Simulation summary

Calculations on Zr3Te (#123) with DFT (r2SCAN) yield an orbital-resolved DOS at EF for Zr 4d (eV⁻¹ per Zr atom) of 0.80, an orbital-resolved DOS at EF for Te 5s (eV⁻¹ per Te atom) of 0.025 and an orbital-resolved DOS at EF for Te 5p (eV⁻¹ per Te atom) of 0.072.
With DFT (r2SCAN), we obtain for HfPt5Si (#123) a shortest Pt–Si bond length of 2.47 angstrom and a shortest Hf–Pt bond length of 2.83 angstrom.
With DFT (r2SCAN), we obtain for YRh3Ga2 (#191) a DOS at the Fermi level of 0.51 per eV per atom.
Calculations on Y4GaGeN (#63) with DFT (r2SCAN) yield a CIELAB lightness L* of 71, a CIELAB red-green coordinate a* of 5, a b* value of 5 and a chroma C* of 7.